Simulation summary

Within r²SCAN, ZrFeGa (Imma, No. 74) is found to have an unscreened free-carrier plasma energy ħω_p of 3.76 eV, a minimum principal-axis bare plasma energy ħω_p,min of 2.97 eV, a lowest plasmon excitation energy of 17.25 eV, a solar absorptivity of the opaque material of 44 %, a visible light transmittance of a 10 nm film of 25 % and a width of the hyperbolic region of 0.00 eV.
Rb<sub>2</sub>Si<sub>2</sub>S<sub>5</sub> (C2/c, No. 15) was studied in r²SCAN+rVV10, where its volume equals 27.3 A^3/atom.
Within r²SCAN, Y<sub>2</sub>Pt<sub>7</sub>Al<sub>12</sub> (P-6, No. 174) is found to have an average Bader volume per Y atom of 15.8 Å³, an average Bader volume per Pt atom of 34.0 Å³ and an average Bader volume per Al atom of 6.7 Å³.
Within r²SCAN+rVV10, C7H4ClFO (P21/c) is found to have an energy above the ground-state hull of 266 meV per atom, a cohesive energy (E<sub>coh</sub>) of 5.20 eV per atom and a mass per unit volume of 1.68 g/cm^3.
Within r²SCAN, LiCu6Al6 (Immm) is found to have an average net Bader charge per Li atom of 0.88 e, an average net Bader charge per Cu atom of -1.23 e and an average net Bader charge per Al atom of 1.08 e.
C<sub>24</sub>H<sub>28</sub>F<sub>10</sub>N<sub>2</sub>O<sub>6</sub> (P-1, No. 2) was studied in HSE06, where its calculated band gap equals 4.48 eV.
KNaVO<sub>3</sub> (C2/c, No. 15) was studied in r²SCAN+U shifted to the HSE06 gap, where its long-wavelength limit of the optical refractive index n<sub>∞</sub> equals 1.81, its optical dielectric constant equals 3.27, its n(589 nm) equals 1.84, its static electronic birefringence equals 0.165, its birefringence at 589 nm equals 0.178 and its constringence equals 29.
Within r²SCAN, Ra<sub>2</sub>PdH<sub>6</sub> (Cmce, No. 64) is found to have a hole effective mass along the c axis of 0.63 m0 and a b-axis hole effective mass of 0.64 m0.
Within r²SCAN+rVV10, CaAg<sub>2</sub>SnSe<sub>4</sub> (I222, No. 23) is found to have an electron effective mass of 0.31 m0.
Mg<sub>3</sub>RuRh<sub>2</sub>In<sub>3</sub> (P-62m, No. 189) was studied in r²SCAN, where its magnitude of the Ru quadrupole coupling constant equals 55.0 MHz, its position of the highest-frequency peak in the ruthenium NQR spectrum equals 16.5 MHz, its principal component of the electric field gradient at the rhodium site equals -0.40 ×10²¹ V/m², its Rh-site field-gradient asymmetry parameter equals 0.00, its principal component of the electric field gradient at the indium site equals -13.1 ×10²¹ V/m² and its In-site field-gradient asymmetry parameter equals 0.70.
Within r²SCAN, RhAgZn4 (C2/m) is found to have an imaginary part of the dielectric constant due to interband transitions at 3 eV of 14 and an imaginary part of the dielectric constant due to interband transitions at 5 eV of 7.4.
Au<sub>9</sub>InSn<sub>2</sub> (P-1, No. 2) was studied in r²SCAN, where its density of states at the Fermi level with spin-orbit coupling equals 0.30 per eV per atom.
Mn<sub>2</sub>SiB<sub>2</sub> (Cmmm, No. 65) was studied in r²SCAN, where its Re ε<sub>r</sub> at 633 nm wavelength equals 4.2 and its imaginary part of the relative permittivity at 633 nm equals 20.
Within r²SCAN, Ca<sub>2</sub>LaNi<sub>4</sub>Ga<sub>2</sub> (C2/m, No. 12) is found to have a bulk modulus K of 75 GPa.
SrZn<sub>3</sub>(CO<sub>3</sub>)<sub>4</sub> (R32, No. 155) was studied in r²SCAN, where its E<sub>g</sub> (r2SCAN, no SOC) equals 4.59 eV.
CoMn<sub>2</sub>V<sub>3</sub>(PO<sub>4</sub>)<sub>6</sub> (P1, No. 1) was studied in r²SCAN+U, where its largest spin magnetic moment in an atom-centered sphere equals 4.35 Bohr magnetons.